One impact of a neutral 25 eV Ar atom on restructured model of amorphous Si3N4 containing NH2 and NH (θ = 0° from the surface normal, impact parameter b = 1.12 Å (N, depth 4.2 Å) and 0.41 Å (Si, depth 5.2 Å), T_slab = 0 K, depth = 0 at the topmost host atom, negative above) was studied in r2SCAN molecular dynamics (remark: one trajectory, not a mean; a learned potential made the glass), where its depth z of the projectile 37.5 fs into the simulation equals 2.83 Å, its depth z of the projectile 41.9 fs into the simulation equals 3.20 Å, its depth z of the projectile 71.9 fs into the simulation equals 4.14 Å, its depth z of the projectile 127.4 fs into the simulation equals 3.15 Å, its depth z of the projectile 184.4 fs into the simulation equals 1.51 Å and its depth z of the projectile 233.9 fs into the simulation equals -0.38 Å. One impact of a neutral 25 eV He atom on bare W(100) slab (incident along the normal, on a line that passes 0.19 Å from W 1.5 Å below the top and 0.21 Å from W 4.7 Å below the top, slab at 0 K, depths below the host's highest atom, negative above it) was studied in r2SCAN molecular dynamics (remark: one trajectory, not a mean), where its depth z of the projectile 0.4 fs into the simulation equals -2.82 Å, its depth z of the projectile 2.3 fs into the simulation equals -2.17 Å, its depth z of the projectile 4.1 fs into the simulation equals -1.52 Å, its depth z of the projectile 6.1 fs into the simulation equals -0.87 Å, its depth z of the projectile 8.1 fs into the simulation equals -0.23 Å and its depth z of the projectile 10.3 fs into the simulation equals 0.41 Å. Within r2SCAN molecular dynamics, one impact of a neutral 25 eV Ar atom on bare Cu(111) slab (normal impact, aim point at in-plane distances of 1.39 and 1.43 Å from two outermost-layer Cu atoms, sample at 0 K, depths referenced to the topmost host atom, negative outward) (remark: one trajectory, not a mean) is found to have a depth z of the projectile 36.6 fs into the simulation of -0.42 Å, a depth z of the projectile 78.4 fs into the simulation of -0.32 Å, a depth z of the projectile 111.6 fs into the simulation of -0.93 Å, a depth z of the projectile 140.1 fs into the simulation of -1.60 Å, a depth z of the projectile 168.5 fs into the simulation of -2.31 Å and a depth z of the projectile 192.2 fs into the simulation of -2.91 Å. Within r2SCAN molecular dynamics, one impact of a neutral 42 eV Ar atom on graphite(0001) slab (normal impact, aim point at in-plane distances of 0.70 and 0.72 Å from two outermost-layer C atoms, sample at 0 K, depths referenced to the topmost host atom, negative outward) (remark: one trajectory, not a mean) is found to have a depth z of the projectile 0.9 fs into the simulation of -3.32 Å, a depth z of the projectile 5.5 fs into the simulation of -2.67 Å, a depth z of the projectile 10.1 fs into the simulation of -2.02 Å, a depth z of the projectile 15.1 fs into the simulation of -1.38 Å, a depth z of the projectile 18.7 fs into the simulation of -1.01 Å and a depth z of the projectile 23.3 fs into the simulation of -0.69 Å. One impact of a neutral 25 eV Ar atom on bare Ru(0001) slab (normally incident on a substrate at 0 K, aimed 0.1 Å off the center of the widest hollow among the outermost atoms, along a line 1.46 and 1.58 Å from two top-layer ruthenium atoms, depths from the outermost substrate atom, negative on the vacuum side) was studied in r2SCAN molecular dynamics (remark: one trajectory, not a mean), where its depth z of the projectile 35.8 fs into the simulation equals -0.56 Å, its depth z of the projectile 66.7 fs into the simulation equals -0.80 Å, its depth z of the projectile 86.5 fs into the simulation equals -1.45 Å, its depth z of the projectile 103.6 fs into the simulation equals -2.10 Å, its depth z of the projectile 120.1 fs into the simulation equals -2.75 Å and its depth z of the projectile 136.4 fs into the simulation equals -3.39 Å. Within r2SCAN molecular dynamics, one impact of a neutral 50 eV Ar atom on Br/Si(100)-(2×1) (two Br per dimer, one on each atom) (incident at 75° from the normal, on a line that passes 1.68 Å from Br 2.1 Å above the top and 0.29 Å from Br 2.1 Å above the top, slab at 0 K, depths below the host's highest atom, negative above it) (remark: one trajectory, not a mean) is found to have a depth z of the projectile 0.8 fs into the simulation of -5.53 Å, a depth z of the projectile 5 fs into the simulation of -5.36 Å, a depth z of the projectile 9.2 fs into the simulation of -5.19 Å, a depth z of the projectile 13.4 fs into the simulation of -5.02 Å, a depth z of the projectile 17.6 fs into the simulation of -4.86 Å and a depth z of the projectile 21.7 fs into the simulation of -4.69 Å. One impact of a neutral 25 eV Ar atom on Cl-terminated Si0.5Ge0.5(100)-(2×1) (one Cl per dimer atom) (incident along the normal, aimed at a point 0.1 Å from the middle of the widest gap between the top atoms, on a line that passes 1.85 Å from Ge 1.2 Å below the top and 0.23 Å from Ge 2.5 Å below the top, slab at 0 K, depths below the host's highest atom, negative above it) was studied in r2SCAN molecular dynamics (remark: one trajectory, not a mean), where its depth z of the projectile 1.2 fs into the simulation equals -4.56 Å, its depth z of the projectile 7.1 fs into the simulation equals -3.91 Å, its depth z of the projectile 13 fs into the simulation equals -3.26 Å, its depth z of the projectile 19 fs into the simulation equals -2.61 Å, its depth z of the projectile 25 fs into the simulation equals -1.96 Å and its depth z of the projectile 31.1 fs into the simulation equals -1.31 Å. One impact of a neutral 6.8 eV Xe atom on bare Pt(111) slab (incident axis tilted 30° from the surface normal, two top-layer Pt atoms 1.24 and 1.32 Å off axis, slab T = 0 K, depth from the top host atom (+ below, − above)) was studied in r2SCAN molecular dynamics (remark: one trajectory, not a mean), where its depth z of the projectile 122.3 fs into the simulation equals -2.02 Å, its depth z of the projectile 152.3 fs into the simulation equals -2.27 Å, its depth z of the projectile 210.4 fs into the simulation equals -2.94 Å, its depth z of the projectile 239.1 fs into the simulation equals -3.30 Å, its depth z of the projectile 267.8 fs into the simulation equals -3.66 Å and its depth z of the projectile 325.5 fs into the simulation equals -4.36 Å.